First-principles data

According to HSE06, monoclinic Bi2O3 (No. 14) has an electronic permittivity of 5.40, a refractive index of 2.32, a birefringence of 0.128, a reflectance below the gap of 0.159 and an electronic polarisability of 12.0 Å³ per formula unit. As measured, Bi2O3 (monoclinic, P21/c) has a refractive index of 2.45 (at 589 nm, only one index listed).
According to HSE06, monoclinic CaTi(PO4)2 (No. 15) has an electronic permittivity of 3.21, a refractive index of 1.79, a birefringence of 0.094, a reflectance below the gap of 0.080 and an electronic polarisability of 14.7 Å³ per formula unit.
At the r²SCAN and r²SCAN+rVV10 level, triclinic ZnAl2Te3Se (No. 1) shows an electronic permittivity of 7.00, an ionic permittivity of 2.43, a refractive index of 2.65, a birefringence of 0.047, a reflectance below the gap of 0.204 and an electronic polarisability of 32.0 Å³ per formula unit.
At the r²SCAN and r²SCAN+rVV10 level, tetragonal Ba5Bi2OSe (No. 123) (remark: has imaginary modes) shows an electronic permittivity of 7.91, a refractive index of 2.81, a birefringence of 0.120, a reflectance below the gap of 0.226, an electronic polarisability of 56.2 Å³ per formula unit and a highest polar longitudinal frequency of 261 cm-1.
According to r2SCAN, trigonal BaTiTeO6 (No. 163) has an electronic permittivity of 3.70, an ionic permittivity of 9.13, a refractive index of 1.92, a birefringence of 0.251, a reflectance below the gap of 0.100 and an electronic polarisability of 15.4 Å³ per formula unit.
According to r²SCAN and r²SCAN+rVV10, orthorhombic MgZnSe2 (No. 31) has an electronic permittivity of 5.19, an ionic permittivity of 2.71, a refractive index of 2.28, a birefringence of 0.029, a reflectance below the gap of 0.152 and an electronic polarisability of 13.5 Å³ per formula unit.
According to r²SCAN+U and HSE06, orthorhombic Mg14MnFeO16 (No. 47) has an electronic permittivity of 3.20, an ionic permittivity of 7.52, a refractive index of 1.79, a birefringence of 0.020, a reflectance below the gap of 0.080 and an electronic polarisability of 30.7 Å³ per formula unit.
According to r²SCAN and HSE06, CuAuF6 (R-3) has an electronic permittivity of 7.62, an ionic permittivity of 7.30, a refractive index of 2.76, a birefringence of 0.170, a reflectance below the gap of 0.219 and an electronic polarisability of 17.1 Å³ per formula unit.
According to HSE06, tetragonal BaDy2PdO5 (No. 127) has an electronic permittivity of 4.68, a refractive index of 2.16, a birefringence of 0.105, a reflectance below the gap of 0.135 and an electronic polarisability of 16.3 Å³ per formula unit.
According to HSE06, tetragonal Al2SiTe (No. 122) has an electronic permittivity of 9.42, a refractive index of 3.07, a birefringence of 0.023, a reflectance below the gap of 0.258 and an electronic polarisability of 18.5 Å³ per formula unit.
At the r²SCAN and r²SCAN+rVV10 level, cubic In4As3P (No. 215) shows an electronic permittivity of 12.1, an ionic permittivity of 2.88, a refractive index of 3.47, a birefringence of 0.000, a reflectance below the gap of 0.306 and an electronic polarisability of 41.2 Å³ per formula unit.
At the HSE06 level, cubic LaCu3Co4O12 (No. 204) shows an electronic permittivity of 7.66, a refractive index of 2.77, a birefringence of 0.000, a reflectance below the gap of 0.220 and an electronic polarisability of 30.1 Å³ per formula unit.